## HfTa$_2$C$_3$(001) (I4/mmm, No. 139), 13.5-Å-thick slab
PBEsol results
vacuum work function: 3.72 eV

## tetragonal lanthanum dicarbide(001), 13.1-Å-thick slab
PBEsol results
vacuum work function: 4.13 eV

## TiTaN$_2$(10$\bar{1}$0) (P$\bar{3}$m1, No. 164), 10.2-Å-thick slab
PBE results
vacuum work function: 4.07 eV

## ordered Ta$_{0.5}$Nb$_{0.5}$N(11$\bar{2}$0) (P$\bar{6}$m2, No. 187), 7.4-Å-thick slab
PBEsol results
vacuum work function: 3.91 eV

## LaRu$_2$P$_2$(101) (I4/mmm, No. 139), 11.3-Å-thick slab
r²SCAN results
vacuum work function: 4.68 eV

## PtPdCu$_2$(010) (C2/m, No. 12), 5.5-Å-thick slab
PBE results
vacuum work function: 4.90 eV

## Cu$_2$NI(100) (C2, No. 5), 7.0-Å-thick slab
PBE+D4 results
remark: doubtful
vacuum work function: 5.50 eV

## Ba2PdO3, (100) film, about 10 Å thick, with Sr for the outermost Ba
PBE results
vacuum work function: 2.82 eV

## CuAu-type NiPt(101), 4.3-Å-thick slab
r²SCAN results
remark: doubtful
vacuum work function: 5.26 eV

## RhPb$_2$(101) (I4/mcm, No. 140), 6.6-Å-thick slab
RPBE results
vacuum work function: 3.59 eV

## MnP-type nickel monosilicide(001), 11.0-Å-thick slab
PBE results
vacuum work function: 4.51 eV
expt.: NiSi (Pnma): work function 4.84 eV

## Fe$_5$Ni$_2$(100) (C2/m, No. 12), 12.2-Å-thick slab
PBEsol results
vacuum work function: 4.71 eV

## Au$_4$Ag(001) (C2/m, No. 12), 6.1-Å-thick slab
PBE+D3 results
vacuum work function: 4.96 eV

## Sb$_4$AsTe$_4$Br, magnesium-for-antimony substitution (MgSb) (site 4 of 4) in a sheet, 25% Mg-doped
PBE+D3(BJ) results
remark: doubtful
vacuum work function: 5.20 eV

## NiCu$_2$, (010) thin film, thickness: approx. 7 Å
PBE results
vacuum work function: 4.69 eV

## W$_2$MoSi$_6$(001) (C2/m, No. 12), 17.9-Å-thick slab
PBE results
vacuum work function: 4.02 eV

## Ta (tantalum) (Im$\bar{3}$m, No. 229), (110) face, 9.4-Å-thick slab
PBEsol results
vacuum work function: 4.91 eV
expt.: work function 4.8 eV (single crystal, (110) face, linear temperature fit extrapolated to 0 K, thermionic emission)

## TiNiSi$_2$, (100) thin film, film thickness ~8 Å, plane indexed on the ordered lattice, Hf replacing the outermost Ti atoms
PBE results
vacuum work function: 4.04 eV

## NbSiC2 (R3m), (11-20) surface, 8.0 Å film
LDA results
vacuum work function: 4.34 eV

## rock-salt scandium nitride(110), 7.9-Å-thick slab
PBE results
vacuum work function: 3.08 eV

## D03-ordered triiron aluminide(110), 8.0-Å-thick slab
LDA results
vacuum work function: 4.79 eV

## Ni$_2$Al$_5$(100) (C2/m, No. 12), 8.9-Å-thick slab
PBEsol results
vacuum work function: 4.05 eV

## CoNi$_2$Si$_6$(100) (Immm, No. 71), 5.7-Å-thick slab
LDA results
vacuum work function: 5.02 eV

## WCrN$_2$(110) (I4mm, No. 107), 5.9-Å-thick slab
LDA results
remark: doubtful
vacuum work function: 4.37 eV